beta-ThNi₂P₂ | r2SCAN | shear modulus 73 GPa | Young's modulus 191 GPa
ordered Rb₂Te₀.₅Se₀.₅ (P2₁/m, No. 11) | r2SCAN+rVV10 | shear modulus 6 GPa | Young's modulus 16 GPa
C15 CaIr2 (Fd-3m) | r2SCAN | shear modulus 73 GPa | Young's modulus 193 GPa
Li₄BeAl₆SiO₈N₄ (Pmn2₁, No. 31) | r2SCAN+rVV10 | shear modulus 77 GPa | Young's modulus 193 GPa
Ba₄Ta₂S₉ (P2/c, No. 13) | r2SCAN | shear modulus 20 GPa | Young's modulus 52 GPa
PbV₂O₇ (Pa3̄, No. 205) | r2SCAN+U | shear modulus 21 GPa | Young's modulus 56 GPa
Ta₄Co₃Au₂ (I4/mcm, No. 140) | r2SCAN | shear modulus 62 GPa | Young's modulus 169 GPa
TaRh4In3 (Pmmn) | PBEsol | shear modulus 71 GPa | Young's modulus 191 GPa
epsilon-Bi₂O₃ (Pccn, No. 56) | PBEsol | shear modulus 25 GPa | Young's modulus 57 GPa [measured: Bi2O3 (β (tetragonal)): Young's modulus 90 GPa (490 nm film on fused quartz, (021) oriented, nanoindentation)]
CsZr₆GaSi₉Te₂ (P4̄m2, No. 115) | r2SCAN+rVV10 | shear modulus 68 GPa | Young's modulus 165 GPa
CsPb₅ScO₁₂ (C2/m, No. 12) | r2SCAN+rVV10 | shear modulus 28 GPa | Young's modulus 75 GPa
Mg₄InGa₇Te₁₆ (P4̄, No. 81) | r2SCAN | shear modulus 17 GPa | Young's modulus 42 GPa
YNiB₄ (Pbam, No. 55) | r2SCAN | shear modulus 152 GPa | Young's modulus 365 GPa
CrMoO₄ (P2₁/c, No. 14) | r2SCAN+U | shear modulus 114 GPa | Young's modulus 294 GPa
SrTh₂GeBiSb (P3m1, No. 156) | r2SCAN+rVV10 | shear modulus 35 GPa | Young's modulus 89 GPa
PrRu2Si2 (Fddd) | r2SCAN | shear modulus 50 GPa | Young's modulus 134 GPa